DFT results

bare Ir(111), Cl atom (bonded to Mo, and to Ir of the surface; Cl-Mo 2.82 Å, Cl-surface Ir 2.36 Å) of intact adsorbed MoOCl4, coverage 0.98 per nm² / RPBE ΔSCF on r2SCAN+rVV10 geometries (remark: not checked against measurements; partly dissociated, with a bond stretched by over 18%; at best metastable, as a reacted form is lower) / chemical shift of the chlorine 2p3/2 binding energy relative to chlorine bonded to molybdenum in MoOCl₄ vapour, corrected by adding the work function of the adsorbate-free surface: -2.68 eV
clean α-Al₂O₃(0001), Cl atom (bonded to Al of the surface) of reacted SiMeCl3 (split into CH3Cl2Si (on Al and O) and Cl (on Al)), coverage 0.73 per nm² / r2SCAN ΔSCF on r2SCAN+rVV10 geometries (remark: not checked against measurements; other products may be lower) / core-level Cl 2p3/2 binding-energy shift (relative to Cl bonded to Si in gaseous SiMeCl3): -3.27 eV / initial-state part of the Cl 2p3/2 shift (relative to Cl bonded to Si in gaseous SiMeCl3): -2.50 eV / final-state (screening) part of the Cl 2p3/2 shift (relative to Cl bonded to Si in gaseous SiMeCl3): -0.77 eV
clean (0001) surface of ruthenium, Cl atom (bonded to 3 Ru of the surface) of reacted ClF3 (split into Cl (on Ru) and 3 × F (on Ru)), coverage 0.99 per nm² / PBEsol ΔSCF on r2SCAN+rVV10 geometries (remark: not checked against measurements; other products may be lower) / work-function-corrected Cl 2p3/2 binding energy shift vs. Cl with 3 bonded F neighbours in ClF₃ vapour (Φ of the adsorbate-free surface added): -8.40 eV
aminated monoclinic HfO₂(001) (bridging NH₂: 3.8 nm⁻², bridging OH: 3.8 nm⁻²), Cl atom (in ClMoO2; bonded to Mo; accepting an H bond from N) of the adsorbed product of the step N-H* + MoO2Cl2 → N-MoO2Cl* + HCl, coverage 0.95 per nm² / PBEsol ΔSCF on r2SCAN+rVV10 geometries (remark: not checked against measurements; the surface is metastable, as it has a lower form; the product may have lower forms) / Cl 2p3/2 binding energy minus that of Cl bonded to Mo in gaseous MoO₂Cl₂: -3.60 eV
fluorine-terminated (101) surface of α-cristobalite SiO₂ with 4.9 F atoms/nm², Cl atom (bonded to Al) of intact adsorbed AlMe2Cl, coverage 0.61 per nm² / PBEsol ΔSCF on r2SCAN+rVV10 geometries (remark: not checked against measurements) / core-level Cl 2p3/2 binding-energy shift (relative to Cl bonded to Al in gaseous AlMe2Cl): -0.81 eV
OH/H-terminated Si(100)-(2×1) (one of each per dimer, all OH on the same side of the dimer row), Cl atom (bonded to Al; one of 3 alike) of intact adsorbed AlCl3, coverage 0.85 per nm² / PBEsol ΔSCF on r2SCAN+rVV10 geometries (remark: not checked against measurements) / Cl 2p3/2 binding energy minus that of Cl bonded to Al in gaseous AlCl₃: -2.97 eV
clean (110) surface of molybdenum, Cl atom (bonded to Hf, and to 2 Mo of the surface) of intact adsorbed HfCl4, coverage 0.89 per nm² / RPBE ΔSCF on r2SCAN+rVV10 geometries (remark: not checked against measurements) / chemical shift of the chlorine 2p3/2 binding energy relative to chlorine bonded to hafnium in HfCl₄ vapour, corrected by adding the work function of the adsorbate-free surface: -2.04 eV